* perovskite KNiF3 (space group Pm-3m), Sr substituting for K, 1 in 6: GGA-PBEsol (remark: doubtful) net spin moment of the cell 0.000 μB, largest spin moment on one atom 1.442 μB
* GaAl5AsP5 (space group Pmm2, No. 25), neutral phosphorus on the aluminum site (next to 1 As and 3 P), 24 atoms/cell: GGA-PBE (remark: doubtful) net spin moment of the cell 0.091 μB
* Co3InSnS2 (space group R-3m), Sb substituting for Sn, 1 in 4: GGA-PBE (remark: doubtful) net spin moment of the cell 0.947 μB
* LiCrPBr (space group P3m1, No. 156), substitutional tellurium on the bromine site, 1/9 substitution: GGA-PBE net spin moment of the cell 26 μB, largest spin moment on one atom 3.403 μB
* zinc-blende AlP, neutral aluminum monovacancy, 32 atoms/cell: HSE03 (remark: doubtful) net spin moment of the cell 3 μB
* BSb, substitutional germanium on the boron site in a sheet, 1/16 substitution: GGA-PBEsol net spin moment of the cell 1 μB, largest spin moment on one atom 0.095 μB
* gamma-P3N5 (space group Imm2), C substituting for N (site 3 of 3), 1 in 20: GGA-PBE net spin moment of the cell 1 μB, largest spin moment on one atom 0.573 μB
* pyrochlore Ir2Pb2O7, neutral iridium monovacancy, 44 atoms/cell: GGA-PBEsol (remark: doubtful: the moment doesn't fit the electron count, so bands are partly filled on this k-mesh) net spin moment of the cell 2.778 μB, largest spin moment on one atom 0.393 μB
* Ge5Si (space group P-3m1, No. 164), neutral silicon monovacancy, 36 atoms/cell: r²SCAN (remark: doubtful) net spin moment of the cell 0.375 μB, largest spin moment on one atom 0.059 μB
* ordered In0.25Ga0.5Al0.25As (space group P-4m2, No. 115), substitutional titanium on the indium site, 1/4 substitution: r²SCAN+D3(BJ) net spin moment of the cell 1 μB, largest spin moment on one atom 0.784 μB
* BaFe2HfO6 (space group R3, No. 146), substitutional cobalt on the iron site (6-fold site), 1/6 substitution: GGA-PBE net spin moment of the cell 1.003 μB, largest spin moment on one atom 3.731 μB
* MgGe2Br6 (space group P-3m1, No. 164), substitutional gallium on the germanium site, 1/8 substitution: rVV10 (remark: doubtful: the moment doesn't fit the electron count, so bands are partly filled on this k-mesh) net spin moment of the cell 0.559 μB, largest spin moment on one atom 0.168 μB
* cristobalite-type BPO4 (space group I-4), neutral P vacancy, 48-atom cell: PBE+D3 net spin moment of the cell 5 μB, largest spin moment on one atom 1.177 μB
* InSbSe3, substitutional phosphorus on the selenium site (next to 3 Sb) in a sheet, 8.33% P substitution: HSE net spin moment of the cell 1 μB, largest spin moment on one atom 0.095 μB
* Ba2TiSnO6 (space group Amm2, No. 38), neutral barium monovacancy, 30 atoms/cell: HSE (remark: doubtful) net spin moment of the cell 1.998 μB
* NaGe2N3 (space group Cmc21), Si substituting for N (4-fold site), 1 in 18: r²SCAN net spin moment of the cell 1 μB, largest spin moment on one atom 0.230 μB